Calculations on orthorhombic MgSiO3 (Pnma, No. 62) with DFT-PBE yield a crystallographic density D_x of 3.97 g/cc, a decomposition energy (negative if stable) of 218 meV atom⁻¹ and a crystal binding energy relative to isolated atoms of 5.67 eV/atom. Experimentally, it has a density of 4.1 g/cm³ (perovskite, 298 K, magnesium end-member).